Simulation summary

Within DFT-PBEsol, SnCdSb2 in #156 is found to have an energy of formation of 0.06 eV/atom.